DFT results

formula	functional	remark	result	measured
I4/mmm Gd2BiO2(001) on I4/mmm Sr2TiO4(001)	r2SCAN+rVV10	this method failed a lab check: work of separation	work of separation 1.38 J m-2	-
CaF2(111)/Al6Ge5(11-20)	r2SCAN+rVV10 with HSE06 band edges	-	valence-band edge of CaF2 above that of Al6Ge5 -6.54 eV; conduction-band edge of CaF2 above that of Al6Ge5 2.15 eV	-
Ta0.6Ba0.4O1.9 in contact with GaN	r2SCAN with hybrid band edges	a learned potential made the glass	ΔE_v (barrier for holes) 1.325 eV	-
SiO2(001) [P41212] covered by RbCaF3(100)	r2SCAN+rVV10	-	shortest film–substrate distance 1.61 Å	-
F-43m InAs(100) on F-43m AlSb(100), fit 2	HSE	this method missed its lab check	conduction-band edge of InAs above that of AlSb -1.47 eV	the interface of AlSb with InAs: conduction band offset = 1.35 eV (AlSb's edge is the higher, 300 K)
HgCdO2(100) covered by MgGeN2(100)	r2SCAN+rVV10	-	work of separation 1.25 J m-2; shortest film–substrate distance 1.86 Å; interface dipole potential step ΔV 0.34 eV	-
P63/mcm Nb5N6(10-10) on P42/nmc ZrO2(001)	r2SCAN+rVV10 with HSE06 band edges	this method failed a lab check: a barrier's change between two metals on one substrate	electron injection barrier 1.05 eV; hole injection barrier 4.64 eV	-
Pnma Ni2Si(001) on C2/c Cu6Sn5(100)	r2SCAN+rVV10	-	work of separation 2.68 J m-2; shortest film–substrate distance 2.36 Å; work function of Ni2Si minus that of Cu6Sn5 0.15 eV	-
BaMoO4(001)/SrMnO3(100)	r2SCAN+rVV10 with HSE06 band edges	-	valence-band edge of BaMoO4 above that of SrMnO3 -1.03 eV; conduction-band edge of BaMoO4 above that of SrMnO3 2.54 eV	-
Gd3BiO3(100) covered by BaMoO3(100)	r2SCAN+rVV10	-	shortest film–substrate distance 2.12 Å; interface dipole potential step ΔV 0.35 eV	-
AlGaN2(000-1) contacted by Nb6C5	r2SCAN with HSE06 band edges	this method failed its lab check	electron injection barrier 1.73 eV; hole injection barrier 2.46 eV	-
ZnGeP2(110)/AgGaS2(110)	HSE	this method missed its lab check	valence-band edge of ZnGeP2 above that of AgGaS2 0.74 eV; conduction-band edge of ZnGeP2 above that of AgGaS2 0.33 eV	-
AlN(0001) contacted by K	r²SCAN	-	specific interface energy γ_i 1.95 J m-2	-
P42/nmc ZrO2(001) on Pm-3m ScF3(100)	r2SCAN+rVV10	-	work of separation 1.47 J m-2; shortest film–substrate distance 2.08 Å; interface dipole potential step ΔV -1.35 eV	-
HgCdTe2(001) [zincblende (100)] covered by InGaO3(10-12)	r2SCAN+rVV10	-	work of separation 0.43 J m-2; shortest film–substrate distance 2.55 Å; interface dipole potential step ΔV 0.92 eV	-
BaSrTi2O6(110) [perovskite (100)] covered by Rh2P(100)	r2SCAN+rVV10	-	shortest film–substrate distance 2.10 Å; interface dipole potential step ΔV -0.21 eV	-